Calculated properties

According to r2SCAN+rVV10, a top Zr atom (originally bonded to 6 F) carrying 3 I (the surface has 3 F fewer) on ZrF$_4$ (amorphous) (periodic surface cell, 1.39 nm² in area) (remark: one site of one small amorphous model) has a q$_{Bader}$(Zr) of 2.53 e, a Σq_Bader over the ligands of -1.40 e, an outward atomic displacement of Zr of 0.05 Å, a length of the shortest bond between Zr and a surface atom of 2.00 Å and a N$_b$(Zr–surface), remaining of 4.

According to r2SCAN+rVV10, a top Zr atom (originally bonded to 6 F; already out on the surface, 6.4 Å from its lattice site) carrying 1 OH (the surface has 1 F fewer) on fluorinated m-ZrO$_2$($\bar{1}$11) with 18.0 F/nm² (1.33 nm² cell of a rebuilt version of the surface) (remark: includes a rearrangement of the surface; the surface has many rebuilt forms, and lower ones may exist; the surface is metastable, as it has a lower form) has a q$_{Bader}$(Zr) of 2.81 e, a Σq_Bader over the ligands of -0.62 e, an outward atomic displacement of Zr of -2.73 Å, a length of the shortest bond between Zr and a surface atom of 2.04 Å and a N$_b$(Zr–surface), remaining of 6.